Ti(NMe2)4 adsorbed on Si(100)-(2×1), with one F on each dimer atom (coverage 0.85 per nm², intact) was studied in ωB97M-V//r2SCAN+rVV10 (remark: not checked against measurements; partly dissociated, with a bond stretched by over 18%; at best metastable, as a reacted form is lower in r2SCAN+rVV10), where its adsorption energy, negative when adsorption is favourable equals -1.42 eV. Within RPBE//rev-vdW-DF2, HBr adsorbed on Si-terminated t-MoSi$_2$(112) (remark: the same calculation in rev-vdW-DF2 missed its lab check) is found to have a surface binding energy of the adsorbate, E$_b$ (negative if bound) of 0.03 eV. Within RPA@PBEsol//r2SCAN+rVV10, AlMe2Cl adsorbed on fluorinated wurtzite ZnO(10-10), with 11.9 F per nm² (coverage 0.75 per nm², intact) (remark: not checked against measurements; counts from the monomer, though the vapour can be largely dimers; the surface is metastable, as it has a lower form; at best metastable, as a reacted form is lower in r2SCAN+rVV10; a bond of the surface opens) is found to have an adsorption energy, negative when adsorption is favourable of -1.65 eV. CH$_2$CCH$_2$ adsorbed on the Mo(111) surface was studied in optB88-vdW//rev-vdW-DF2 (remark: the same calculation in rev-vdW-DF2 missed its lab check), where its surface binding energy of the adsorbate, E$_b$ (negative if bound) equals -2.56 eV and its formation energy with CH$_4$(g) and H$_2$(g) as reference states equals 2.09 eV. atomic nitrogen on the bare Cu(111) surface (adsorbate loading of 1.14 per nm²) was studied in r2SCAN+rVV10 (remark: this method missed its lab check), where its adsorption energy, negative when adsorption is favourable equals -3.61 eV and its adsorption energy relative to ½ N$_2$ equals 1.18 eV. Within rev-vdW-DF2//r2SCAN+rVV10, ClF$_3$ on β-Si$_3$N$_4$(0001) with surface coverages of 6.0 NH$_2$/nm² and 6.0 NH/nm² (intact molecule, surface coverage 0.67 nm^-2) (remark: not checked against measurements; at best metastable, as a reacted form is lower in r2SCAN+rVV10) is found to have an adsorption energy, negative when adsorption is favourable of -1.38 eV. Within r2SCAN+rVV10, H$_2$S adsorbed on freestanding monolayer h-BN (intact molecule, surface coverage 0.74 nm^-2) (remark: not checked against measurements) is found to have an adsorption energy, negative when adsorption is favourable of -0.17 eV. hexafluorobutadiene adsorbed on AlN(0001), with NH2 on three in four of the top Al atoms and NH3 on the rest (intact molecule, surface coverage 1.00 nm^-2) was studied in RPBE-D3//r2SCAN+rVV10 (remark: not checked against measurements; the slab has an unscreened polarization field; at best metastable, as a reacted form is lower in r2SCAN+rVV10), where its adsorption energy, negative when adsorption is favourable equals -0.34 eV. tmeda adsorbed on Si-terminated CoSi2(111) (tmeda: tetramethylethylenediamine) was studied in r2SCAN+rVV10//rev-vdW-DF2 (remark: the same calculation in rev-vdW-DF2 missed its lab check), where its surface binding energy of the adsorbate, E$_b$ (negative if bound) equals -1.88 eV and its ΔE$_f$ (vs. CH$_4$(g), NH$_3$(g), H$_2$(g)) equals 4.61 eV. AlH$_2$I on Al-terminated Al$_3$Ta(110) was studied in optB88-vdW//rev-vdW-DF2 (remark: the same calculation in rev-vdW-DF2 missed its lab check), where its surface binding energy of the adsorbate, E$_b$ (negative if bound) equals -2.22 eV and its formation energy referenced to solid Al and gas-phase HI and H$_2$ equals -2.47 eV. Within vdW-DF2, MoCl$_5$ on an initially clean (110) surface of NiAl (intact molecule, surface coverage 1.08 nm^-2) (remark: the same calculation in r2SCAN+rVV10 missed its lab check) is found to have an adsorption energy, negative when adsorption is favourable of -2.50 eV. Within rev-vdW-DF2//r2SCAN+rVV10, atomic O adsorbed on aminated monoclinic HfO2(001), with 3.8 bridging NH2 and 3.8 bridging OH per nm² (adsorbate loading of 0.95 per nm²) (remark: not checked against measurements; the surface is metastable, as it has a lower form; at best metastable, as a reacted form is lower in r2SCAN+rVV10; a bond of the surface opens) is found to have an adsorption energy, negative when adsorption is favourable of -3.41 eV and an adsorption energy relative to ½ O$_2$ of -0.32 eV. Within HSE06-D3//r2SCAN+rVV10, Mo(NMe2)4 adsorbed on amorphous Al2O3 with 7.2 OH per nm² (coverage 0.90 per nm², intact) (remark: not checked against measurements; one small patch, and a learned potential made the glass; the surface is metastable, as it has a lower form; at best metastable, as a reacted form is lower in r2SCAN+rVV10) is found to have an adsorption energy, negative when adsorption is favourable of -1.41 eV. Within RPBE//rev-vdW-DF2, CH$_3$C(CH$_2$)CH$_3$ on Si-terminated Mo$_5$Si$_3$(110) (remark: the same calculation in rev-vdW-DF2 missed its lab check) is found to have a surface binding energy of the adsorbate, E$_b$ (negative if bound) of -0.46 eV and a formation energy with CH$_4$(g) and H$_2$(g) as reference states of 3.21 eV. Within rev-vdW-DF2//r2SCAN+rVV10, Zr(NEtMe)4 adsorbed on amorphous InGaZnO4 with 6.9 OH per nm² (intact molecule, surface coverage 0.43 nm^-2) (remark: not checked against measurements; one small patch, and a learned potential made the glass; the surface is metastable, as it has a lower form; at best metastable, as a reacted form is lower in r2SCAN+rVV10) is found to have an adsorption energy, negative when adsorption is favourable of -1.83 eV. Within r2SCAN+rVV10, TiCl4 adsorbed on a free sheet of graphene (coverage 0.77 per nm², intact) (remark: not checked against measurements) is found to have an adsorption energy, negative when adsorption is favourable of -0.40 eV.